Calculated properties

Compound & Symmetry & Case & Functional & Remark & Result \\
\hline
(001) PtNi$_3$Si$_4$ surface & P2$_1$/m, No. 11 & 11.3 Å thick layer & r2SCAN+rVV10 & - & surface energy 2.2 J/m² \\
CaCoNiGe$_2$ & I$\bar{4}$m2, No. 119 & - & DFT (PBEsol) & - & lowest optical phonon at the zone centre (negative if imaginary) 125.2 cm⁻¹ \\
thiodithiazyl dichloride (N$_2$S$_3$Cl$_2$) & P2$_1$, No. 4 & 2D sheet, 2-layer stack & DFT-LDA & - & hole mass (harmonic mean over directions) 1.933 m_e \\
Ag2HgSiS3Se & Cm & (010) surface, 11.8 Å film & hybrid DFT (HSE06) & - & calculated smallest direct gap 1.952 eV \\
actinium oxychloride (AcOCl) & P4/nmm, No. 129 & (100) surface, 6.3 Å thick layer & hybrid DFT (HSE06) & - & calculated band gap 4.6 eV \\
(11$\bar{2}$0) In$_2$GaNSb$_2$ surface & P3m1, No. 156 & 8.2 Å thick layer & DFT (r2SCAN) & - & mean distance to the nearest neighbour 2.399 Å; distance between the film's outermost nuclei 7.654 Å; shortest distance between two atoms 2.091 Å \\
(001) Ta$_2$Ru surface & I4/mmm, No. 139 & 19.3 Å thick layer & hybrid DFT (HSE06) & doubtful: it includes the strain energy of another functional's geometry & surface energy 4.1 J/m² \\
(100) Ba$_2$Cu$_2$Cd$_2$S$_5$ surface & C2/m, No. 12 & 19.9 Å thick layer & hybrid DFT (HSE06) & - & ionization energy 4.4 eV \\
(101) Ba$_5$CaMg$_4$ surface & P4/mmm, No. 123 & 12.6 Å thick layer & BEEF-vdW & - & work function 2.8 eV \\
Ba$_2$Cu$_3$O$_6$Tm & P4/mmm & - & SevenNet-l3i5 (machine-learned potential) & - & formation energy -1.9 eV per atom \\
MoPt$_2$ & Immm, No. 71 & - & PET-OMat-S (machine-learned potential) & - & formation energy -0.4 eV per atom \\
(10$\bar{1}$0) KScSe$_2$ surface & P$\bar{3}$m1, No. 164 & 13.6 Å thick layer & DFT-LDA & doubtful: it includes the strain energy of another functional's geometry & surface energy 0.5 J/m² \\
TlGa$_3$S$_4$ & I422, No. 97 & - & DFT (PBEsol) & doubtful: the gap is so narrow that the bands may be inverted & hole mass (harmonic mean over directions) 0.529 m_e \\
(100) Ti$_8$Si surface & I4/mmm, No. 139 & 8.6 Å thick layer & DFT (r2SCAN) & - & work function 3.6 eV \\
SrPbCuO2F2 & Cmcm & - & SevenNet-l3i5 (machine-learned potential) & - & volume 15 Å³ per atom \\
InAl$_2$P$_2$As & Cm, No. 8 & neutral missing phosphorus atom (next to 2 Al and 2 In), 36 atoms per supercell & optPBE-vdW & - & calculated widest gap near the Fermi level 1.066 eV; calculated gap between filled and empty levels 0.000 eV \\